DFT results

* monoclinic ZrO2 in P21/c, Ga on Zr's site next to La on Zr's site, charge -1, spin 1/2, about C1 symmetry, nucleus: O with 1 Ga at 1.93 Å, 1 O at 2.12 Å, 1 Zr at 2.13 Å and 1 La at 2.48 Å, 2.12 Å from the atom with the most spin: HSE06 (remark: this charge is never the stable one; the sign means little, as η is near 1) ¹⁷O quadrupole coupling constant 6.83 MHz, quadrupole asymmetry parameter 0.94
* interstitial H near the interface of pseudomorphic Si on Si0.75Ge0.25(001), interface 1, 6.8 Å deep in Si, 2 bonded Si neighbours when charged +1, 1 when charged -1: HSE06 (remark: one site in one model; its depth differs with its charge; this method missed its lab check; includes rebonding) mass-weighted distortion ΔQ (+1/-1) 6.1 amu^½ Å
* gas-phase dissociation In(allyl)Me2⁻ → In(allyl)Me⁻ + CH3: ωB97M-V//ωB97X-D3(BJ) (remark: not checked against measurements; a structure keeps a stray imaginary mode) fragmentation energy at 0 K 1.55 eV
* amorphous SiO2 (OH/Si = 1/6, modeled as Si36O75H6), reaction Si-O + HBr → Si-Br + H-O of one molecule with one Si-O bond, single typical site: bond length 1.61 Å, Si under attack with 4 O neighbors, departing O with 2 Si neighbors and a bond angle of 156°: r2SCAN+rVV10 (remark: this method missed its lab check on reaction energies; the glass is a bond-switching model) change in Gibbs free energy on reaction at 1 bar per gaseous species and 25 °C 1.60 eV, change in Gibbs free energy on reaction at 1 bar per gaseous species and 400 °C 2.15 eV, change in Gibbs free energy on reaction at 1 bar per gaseous species and 900 °C 2.85 eV
* monoclinic ZrO2(010) between TiN(001) electrodes with 5.5 more O per nm², N atom (bonded to 1 N at 1.36 Å and 3 Ti at 2.03 to 2.04 Å; bonded to the added N; in the electrode's outer plane) at N on O's site (0.7 Å outside the electrode's outer plane) in a stack: LAK ΔSCF on r2SCAN geometries (remark: atoms' shifts narrowly missed their lab check; one small model of the interface; includes a wider rearrangement of the stack; atoms move off their sites) N 1s BE (vs. EF, calibrated to one measured line) 397.21 eV, N 1s BE shift vs. the mean BE inside the defect-free electrode 0.09 eV
* (001)-oriented polar orthorhombic Hf0.5Zr0.5O2 (space group Pca2_1) between short-circuited titanium-terminated TiN(111) electrodes, 8 cation planes thick, ordered alloy, rock-salt TiN strained to fit the film, abrupt single-domain model, polarization counted from cubic fluorite, with Zr in place of all the outermost cations at its top interface, polarized toward the top interface: TASK on r2SCAN+rVV10 geometries (remark: the same calculation in HSE06 missed its lab check; electrons in the film probably pin an interface's barrier) conduction-band offset from the electrode Fermi level (P away from the interface) 1.06 eV, n-type SBH (polarization into the interface) 0.38 eV, hole barrier height for polarization directed away from the interface 4.27 eV, p-type Schottky barrier with polarisation pointing towards the interface 4.95 eV
* the reaction CHCHN* → HCN* + CH* on Ni/Si-terminated NiSi(010) (axes b < a < c): harmonic transition-state theory on rev-vdW-DF2 (remark: this method missed its lab check on barriers; the barrier may be too low, as DFT didn't follow the whole path) log10 kf(200 °C) in s⁻¹ 0.1, log10 kf(300 °C) in s⁻¹ 2.4, log10 kf(400 °C) in s⁻¹ 4.0, log10 kb (s⁻¹ per site, unit coverages) at 300 °C 3.2
* amorphous In-Zn-O with In:Zn = 2:1, In atom (with a share of the trapped electrons; neighbours O at 2.12, 2.15, 2.18 and 2.20 Å; nearest metal In at 2.77 Å; 4.55 Å from the defect) at interstitial H (charge -1; as a hydroxyl; nearest metals In at 2.5 Å, Zn at 2.5 Å, In at 2.6 Å, In at 2.7 Å and In at 3.0 Å): HSE06 ΔSCF on r2SCAN geometries (remark: not checked against measurements; a learned potential made the glass; it may ionize in a larger cell; metals trap two of the electrons, and in HSE06 such forms are almost never as stable as charge +1; without the cell's charged background, about 0.2 eV higher per unit of positive charge) In 3d chemical shift in binding energy, referenced to the average of all In sites in the defect-free film -0.56 eV
* dissociation of adsorbed CO into adsorbed C and O atoms on Ir(211) with 9.1 preadsorbed CO per nm², 1.09 nm² surface supercell: harmonic transition-state theory on optB88-vdW//rev-vdW-DF2 (remark: the same calculation in rev-vdW-DF2 missed its lab check on clean surfaces' barriers) log10 kf(200 °C) in s⁻¹ -17.0, log10 kf(300 °C) in s⁻¹ -11.8, log10 kf(400 °C) in s⁻¹ -8.2, log10 kb (s⁻¹ per site, unit coverages) at 300 °C 4.2, log₁₀ of the reaction probability per gas-surface collision at 300 °C, without blocking by the layer -14.8
* an O vacancy with added H near the interface of Al2O3 on Al0.25Ga0.75N(0001), 0.8 Å into the amorphous Al2O3 from interface 1, the Ga face, (0001), of Al0.25Ga0.75N against Al2O3: HSE06 (remark: one site in one model; shallow levels aren't counted; the passivant doesn't stay bonded at the defect; a nearby site is lower; a lower state of another sort isn't counted) stable defect charge at EF − EV = 0, with EV that of Al0.25Ga0.75N 3 e, q(EF = E_CBM), Al0.25Ga0.75N 1 e
* the reaction HI* → H* + I* on Rh(111) precovered with 3.0 CH2CHCH2 per nm², 1.01 nm² cell: RPBE//rev-vdW-DF2 (remark: the saddle is mainly another motion than the bond's breaking; the top lies below the separated reactants or products) activation energy of the reverse reaction from the separately adsorbed products 1.77 eV
* amorphous In-Zn-O with In:Zn = 1:2, In atom (bonded to 5 O; 3.70 Å from the defect) at an O vacancy (charge 0; the missing O was bonded to 3 Zn; nearest metals Zn at 1.5 Å, Zn at 1.7 Å, Zn at 1.7 Å, Zn at 2.9 Å and Zn at 3.2 Å): HSE06 on r2SCAN geometries (remark: such values missed their lab check, which had only other elements; a learned potential made the glass; the sign means little, as η is near 1) QCC C_Q for In-115 -299 MHz
* A-La2O3, defect pair of a Si-for-La substitution and a N-for-O substitution, charge +3, spin 1/2, on the O site with 4 La at a mean 2.39 Å, about C1 symmetry, nucleus: O with 1 Si at 1.64 Å and 3 La at 2.43 to 2.59 Å, 2.75 Å from the atom with the most spin: HSE06 p-projected spin magnetization within the atom's PAW sphere 0.012 electrons
* Si2CN4 in Aea2, W-for-C substitution: r2SCAN with HSE06 band edges (remark: spin-orbit coupling matters here, and is left out; less sure for a partly filled d or f shell; the host's gap may be too narrow) (2+/+) charge transition level above the VBM 1.88 eV, (2+/+) charge transition level below the CBM 3.90 eV, (+/0) charge transition level above the VBM 2.37 eV, (+/0) charge transition level below the CBM 3.40 eV, (0/-) charge transition level above the VBM 3.02 eV, (0/-) charge transition level below the CBM 2.76 eV
* aqueous conversion of [Sn(C2O4)(OH)3(H2O)]⁻ (distorted octahedral, singlet, ligand bound by 2 carboxyl O) to [Sn(C2O4)(OH)3]⁻ (trigonal bipyramidal, singlet, ligand bound by 2 carboxyl O), balanced by liquid water; ligand, in any protonation state: oxalate: ωB97M-V/SMD//B3LYP-D4 with no outer waters (remark: not checked against measurements) Gibbs energy change under standard-state conditions at 25 °C 14.3 kJ/mol
* amorphous Si3N4 functionalized with NH2 (4.3/nm²) and NH (4.3/nm²), etch step (*N)3Si(NH2) + HF(g) + NH3(g) → (*N)3SiF + NH3(g) + NH3(g) (HF replacing NH2, with NH3 as the proton's relay), four-coordinate Si site, Si-N = 1.73/1.73/1.79/1.79 Å in the initial state, 1.73 Å bond dissociates, 1.16 nm² periodic cell: rev-vdW-DF2//r2SCAN+rVV10 (remark: not checked against measurements; its edge-sharing tetrahedra may be unusually reactive; one patch of a glass that a learned potential made; one site of one small amorphous model; the surface is metastable, as it has a lower form) E_rxn (non-interacting products minus non-interacting reactants) -1.00 eV, energy change on forming the adsorbed products from the separated reactants -1.61 eV, desorption energy E_des of both gas-phase products 0.61 eV
* Ru in P63/mmc, cleavage fracture on a (0001) plane decorated with Ga_Ru substitutional defects, Ga coverage 3.95 atoms nm⁻² or 1 per 4 primitive 1×1 cells of the plane, no net cell charge, cut through a 2.13 Å interlayer gap, Ga embedded in the bulk before separation: r²SCAN (remark: r2SCAN probably overstates the clean faces' magnetism) Bader charge on Ga 0.49 e, d_min(Ga-Ru) 2.675 Å, length increase ΔL perpendicular to the sheet -0.02 Å
* gas-phase ligand exchange between Sn(C2H5)Cl3 and Zn(C2H5)2 to form Sn(C2H5)2Cl2 and Zn(C2H5)Cl: ωB97M-V//ωB97X-D3(BJ) (remark: not checked against measurements) ΔH_rxn at 298 K -81.4 kJ/mol, ΔG_rxn (100 °C, 1 bar) -74.5 kJ/mol, ΔG_rxn (200 °C, 1 bar) -72.7 kJ/mol, ΔG_rxn (300 °C, 1 bar) -70.8 kJ/mol, ΔG_rxn (400 °C, 1 bar) -69.0 kJ/mol
* adsorbate-free W(110), band of the in-plane vibration of H bonded to three W (mixed with the up-and-down vibration of H bonded to three W; the higher in wavenumber of 2 such; one mode per cell) at the reacting site after the step EtSH → SEt* + H* (EtSH dissociates at a bond to H), 1.1 nm² supercell: r2SCAN+rVV10 (remark: not checked against measurements; the product may have lower forms) infrared intensity I⊥ (per cell, field perpendicular to the surface plane) 0.1 km/mol
* dried amorphous SiO2, with strained, exposed Si and 1.4 free OH per nm², Cl atom (bonded to Hf, and to Si of the surface; Cl-Hf 2.65 Å, Cl-surface Si 2.21 Å) of intact adsorbed HfCp2Cl2, coverage 0.69 per nm²: PBEsol ΔSCF on r2SCAN+rVV10 geometries (remark: not checked against measurements; one small patch, and a learned potential made the glass; the surface is metastable, as it has a lower form) core-level Cl 2p3/2 binding-energy shift (relative to Cl bonded to Hf in gaseous HfCp2Cl2) 1.70 eV
* cleavage of the Si–O bond in Si(OH)3-OH by aqueous HF, extra explicit waters: 6, etchant: 1 M, mechanism: associative: PBE0-D3(BJ)/SMD//B3LYP-D4 (remark: this method missed its lab check) relative Gibbs energy of the pre-reactive complex (25 °C, separated reactants as zero) 10.6 kJ/mol, ΔG‡(TS1) vs. separated reactants (Si–F formation, 25 °C) 57.6 kJ/mol, ΔG of the first intermediate (adduct) vs. separated reactants at 25 °C 38.6 kJ/mol, second-intermediate free energy referenced to the free reactants (adduct, 25 °C) 24.5 kJ/mol, free energy at 25 °C of the third activated complex (cleavage of the Si-O bond) with the separated reactants taken as zero 32.5 kJ/mol, ΔG of the product complex vs. separated reactants (25 °C) -5.3 kJ/mol
* Si diffusion along the coincidence interface of Mo(110) with Ti-terminated TiN(111), matched at 14:13 surface cells, rotated by 0.8°, TiN strained by 0.2% and -2.7%: RPBE (remark: the same calculation in r2SCAN missed its lab check; an idealized interface; may depend on the cell's width) silicon interstitial or interstitialcy migration barrier in the [-111] direction 2.04 eV, silicon interstitial or interstitialcy migration barrier in the [1-12] direction 2.04 eV
* amorphous multicomponent oxide with In, Ga and Zn cations in a mole ratio of 2:3:1, O atom (bonded to 2 In and 1 Ga; 2.71 Å from the defect) at an O vacancy holding one H (charge +1; as H on metal; the missing O was bonded to 1 In, 2 Ga and 1 Zn; nearest metals Ga at 1.8 Å, Zn at 2.2 Å, In at 2.4 Å, Ga at 3.1 Å and Zn at 3.5 Å): LAK on r2SCAN geometries (remark: such values missed their lab check; a learned potential made the glass; includes a lasting rearrangement of the glass) C_Q(¹⁷O) 4.55 MHz
* amorphous Ga-Zn-O with Ga:Zn = 2:1, O atom (bonded to 3 Zn; 3.77 Å from the defect) at interstitial H (charge -1; as H on metal; nearest metals Zn at 1.6 Å, Ga at 1.8 Å, Ga at 2.9 Å, Zn at 3.1 Å and Zn at 3.2 Å): r²SCAN (remark: such values missed their lab check; a learned potential made the glass; usually not the lowest form at this charge) C_Q(¹⁷O) 5.49 MHz, η (EFG) 0.43
* dissociation step *Mo(C6H6)2 → *Mo(C6H6) + *C6H6 on O/Mo(110) with 4.6 O atoms per nm² already on the surface, 1.75 nm² surface supercell: harmonic transition-state theory on RPBE//rev-vdW-DF2 (remark: the path may rise further; only an estimate, as no saddle converged; may be too fast, as any rise to the separated fragments isn't counted) log10 kf(200 °C) in s⁻¹ 4.3, log10 kf(300 °C) in s⁻¹ 5.7, log10 kf(400 °C) in s⁻¹ 6.7
* reaction Ti(N(CH3)2)3(Cp)* → Ti(cyclo[CCHCHCHCH])(N(CH3)2)3* + H* on Si-terminated C54-TiSi2(111) precovered with 7.7 CH3 per nm², 1.82 nm² surface supercell: rev-vdW-DF2 (remark: this method missed its lab check on clean surfaces' barriers; the barrier may be too high, as the path starts above the reactants' lowest state; the surface itself rearranges; the layer rearranges into a higher form than its reference, and a lower one may exist; the clean surface was searched harder than the layer; it binds differently on the clean surface) coverage-induced shift of the transition-state energy from its clean-surface value, both relative to the gas phase 2.39 eV
* elementary reaction cyclo[CH2CH2CH2CH2CH]_ads → cyclo[CH2CH2CH2CHCH]_ads + H_ads over Al/Cu-terminated eta2-CuAl(001) (axis setting b < c < a): harmonic transition-state theory on RPBE//rev-vdW-DF2 log10 kf(200 °C) in s⁻¹ 2.1, log10 kf(300 °C) in s⁻¹ 4.0, log10 kf(400 °C) in s⁻¹ 5.4, log10 kb (s⁻¹ per site, unit coverages) at 300 °C 5.8
* free-standing ZrO2 slab (parent phase: polar orthorhombic Pca21, orientation: (001), cation layers: 6), polarization along c, 1×2 cell, OH⁻-capped positive face and H⁺-capped negative face with 2 of each per cell, 1 Hf replacing Zr per 53 Å² cell, dopants at the film center: PBEsol on r2SCAN+rVV10 geometries (remark: not checked against measurements; sensitive to the arrangement of H; its sign can depend on which middle layer the dopants took) vacuum-level step change ΔΔE_vac (doped minus undoped, positive minus negative side of the polarisation) 0.01 eV
* 4H-SiC in P63mc, Mo-for-Si substitution, quasicubic Si position in the 4H lattice, charge q = +1, 1 unpaired e⁻, free-carrier scattering omitted, defects at 1E20/cm3, directional avg.: PBEsol (partly with r2SCAN force constants) + T-matrix and Boltzmann transport (remark: the same calculation in r2SCAN missed its lab check on dopants that give free carriers; the defect's scattering is probably a little low; leaves out scattering by the defect's spin or reorientation; rough, as its electronic state depends on the k-points; the force constants are rough; sensitive to a small gap between the defect's levels) lattice thermal conductivity κL at 300 K including only the force-constant perturbation of the defect 233 W/(m·K)
* wurtzite AlN(0001) capacitor with short-circuited Pt(111) electrodes, 8 cation planes thick, fcc Pt strained to fit the film, abrupt single-domain model, with 1 N removed and 1 O added for each outermost cation at its top interface, polarized toward the top interface: RPBE on r2SCAN+rVV10 geometries (remark: not checked against measurements; an electrode reconstructed; an electrode reconstructed in the reference capacitor; includes any change in the interface's reconstruction) energy change from the stoichiometric interface, relative to N2 and O2 at 0 K, uncorrected -2.39 eV per N replaced
* phosphorus at the coincidence interface joining Ru(0001) to a graphene bilayer, 1 solute atom/0.82 nm², supercell matching 13:16 surface cells, rotation θ = 13.9°, ε(graphene) = -1%, -1%: RPBE+D4 (remark: the same calculation in r2SCAN missed its lab check; an idealized interface, with no sites tried inside the graphene; its dispersion energy is unsure; its electronic state is unsure) solute-induced change in the work of separation per solute atom in the Rice-Wang model, solute on the Ru side after fracture (negative = embrittling) -0.22 eV
* aminated monoclinic HfO2(001), with 3.8 bridging NH2 and 3.8 bridging OH per nm², then modified (added HCl: 5.7 per nm²), recoil ejection of Cl from the surface, kick along the outward normal to the Cl atom, which has no covalent bonds to the surface and lies 0.08 Å below the highest atom, 1.06 nm² cell at 0 K: r2SCAN molecular dynamics (remark: not checked against measurements; it's so stretched that it may come apart) est. post-escape outward K.E. of Cl(NH4) (recoil energy 6.182 eV) 2.51 eV, est. post-escape outward K.E. of Cl(NH4) (recoil energy 6.522 eV) 2.65 eV, est. post-escape outward K.E. of Cl(NH4) (recoil energy 6.881 eV) 2.68 eV